monoclinic KH2PO2 in C2/c, #15 by r²SCAN + spin-orbit coupling → r2SCAN E_g w/ SOC 5.71 eV
La3AtO7 in Cmcm by r²SCAN + spin-orbit coupling → r2SCAN E_g w/ SOC 1.53 eV
AuSeO3 in P-1 by r²SCAN + spin-orbit coupling → r2SCAN E_g w/ SOC 0.45 eV
BaSrZnN2 in I4mm by r²SCAN + spin-orbit coupling → r2SCAN E_g w/ SOC 0.91 eV
chalcopyrite CuInS2 by r²SCAN + spin-orbit coupling → r2SCAN E_g w/ SOC 0.33 eV [experiment: band gap = 1.5 eV (chalcopyrite)]
K2BiAuCl6 in P1 by r²SCAN + spin-orbit coupling → r2SCAN E_g w/ SOC 2.79 eV
hexagonal CsNaSeO4 in P6_3, #173 by r²SCAN + spin-orbit coupling → r2SCAN E_g w/ SOC 4.67 eV
Li2Mo3S4 in P1 by r²SCAN + spin-orbit coupling → r2SCAN E_g w/ SOC 1.57 eV
monoclinic Ba3WO6 in P2_1/c, #14 by r²SCAN + spin-orbit coupling → r2SCAN E_g w/ SOC 3.25 eV
monoclinic LiTl3Te2Se6 in C2/m, #12 by r²SCAN + spin-orbit coupling → r2SCAN E_g w/ SOC 0.08 eV
orthorhombic AgSe3I in Pmna, #53 by r²SCAN + spin-orbit coupling → r2SCAN E_g w/ SOC 1.52 eV
La2MgPtO6 in R-3 by r²SCAN + spin-orbit coupling → r2SCAN E_g w/ SOC 2.66 eV
orthorhombic GaSBr in Pca2_1, #29 by r²SCAN + spin-orbit coupling → r2SCAN E_g w/ SOC 3.09 eV
RaGa2O4 in P6322 by r²SCAN + spin-orbit coupling → r2SCAN E_g w/ SOC 3.49 eV
tetragonal Cs2SiBrCl5 in I4mm, #107 by r²SCAN + spin-orbit coupling → r2SCAN E_g w/ SOC 3.09 eV
orthorhombic Na2GeP2 in Ibam, #72 by r²SCAN + spin-orbit coupling → r2SCAN E_g w/ SOC 0.93 eV